Formula, Symmetry, System, Theory, Theoretical band gap [eV]
monoclinic Cu2NiIr, "C2/m, #12", -2% biaxial strain in the (100) plane, DFT (PBEsol), 0.00
Rb2MgIBr3, Immm, at 3 GPa, DFT (r2SCAN), 4.27
ScTiCu4In2, I4mm, -, DFT (r2SCAN), 0.00
monoclinic ZnMg2PbSe4, "Pm, #6", on the lattice of PbCd2ZnSe4, GW (G0W0@r²SCAN), 2.05
Sr9Cd4Bi9, Pbam, +2% biaxial strain in the (010) plane, HISS, 0.00
C6H17SbN2O5, P-1, on the lattice of C6H17AsN2O5, HSE06+D3, 4.19
Mo4AlRuN2, P-6m2, -1.5% uniaxial strain along [11-20], DFT (r2SCAN), 0.00
trigonal HfMgN2, "P3m1, #156", "-1.5% biaxial strain in the (11-20) plane, other dimensions held", r²SCANh, 3.47